Within HSE06, LuMgCrS4 (space group No. 74) is found to have a calculated min. direct gap of 2.59 eV and a calculated E_gap with SO coupling of 2.40 eV.
Within r2SCAN, Ca4CdS5 (space group R3m) is found to have a calculated min. direct gap of 2.51 eV.